Computed values

IrTl2AsO8 (Cmmm) was studied in SCAN+rVV10, where its total magnetic moment per atom equals 0.12 μ_B/atom.

Within MACE-MPA-0 (machine-learned potential), Fe6Si (iron silicide) (R-3m, no. 166) (pressure: 7.5 GPa) is found to have an atomic volume of 11.1 Å3/atom.